[r2SCAN+rVV10] cubic NbIr3(111)/trigonal aluminum phosphate (0001) junction: shortest nearest-neighbor distance across the interface = 2.12 Å
[r2SCAN+rVV10] tetragonal Ir3Si(101)/rhombohedral iridium trifluoride (01-12) junction: shortest nearest-neighbor distance across the interface = 1.78 Å, dipole-induced potential shift at the interface = -2.49 eV
[r2SCAN+rVV10] P-3m1 PtTe2(0001) on C2/c SrSiO3(11-1), fit 3: shortest nearest-neighbor distance across the interface = 2.45 Å, dipole-induced potential shift at the interface = 0.265 eV
[r2SCAN+rVV10] tetragonal indium(101)/hexagonal SrCuAs(0001) junction: shortest nearest-neighbor distance across the interface = 2.68 Å, dipole-induced potential shift at the interface = 1.85 eV
[r2SCAN+rVV10] monoclinic BaO2H2(001)/cubic silicon(111) junction: shortest nearest-neighbor distance across the interface = 1.67 Å
[r2SCAN+rVV10] Pm-3m PrB6(111) on R-3m Bi2Te2Se(0001): shortest nearest-neighbor distance across the interface = 2.89 Å, dipole-induced potential shift at the interface = -0.113 eV
[r2SCAN+rVV10] hexagonal Ti2AlN(0001)/monoclinic SrGa4O7(110) junction: shortest nearest-neighbor distance across the interface = 2.09 Å, dipole-induced potential shift at the interface = 1.85 eV
[r2SCAN+rVV10] cubic gold(111)/orthorhombic osmium diphosphide (001) junction: shortest nearest-neighbor distance across the interface = 2.41 Å, dipole-induced potential shift at the interface = 0.0474 eV
[r2SCAN+rVV10] cubic aluminum(110)/rhombohedral BiAlO3(11-20) junction: shortest nearest-neighbor distance across the interface = 1.75 Å
[r2SCAN+rVV10] Fm-3m YH2(111) on Cmcm Al2TiO5(010): shortest nearest-neighbor distance across the interface = 1.75 Å, dipole-induced potential shift at the interface = -1.81 eV
[r2SCAN+rVV10] cubic scandium antimonide (100)/hexagonal copper aluminum oxide (10-10) junction: shortest nearest-neighbor distance across the interface = 2.24 Å, dipole-induced potential shift at the interface = 0.679 eV
[r2SCAN+rVV10] orthorhombic SRO(010)/tetragonal Ga2AsP(001) [zincblende (100)] junction: shortest nearest-neighbor distance across the interface = 1.83 Å, dipole-induced potential shift at the interface = 0.601 eV